DFT results

[DFT (PBEsol)] Ta2Mo5 (I4/mmm) (remark: without LO-TO splitting): highest zone-center phonon = 269 cm-1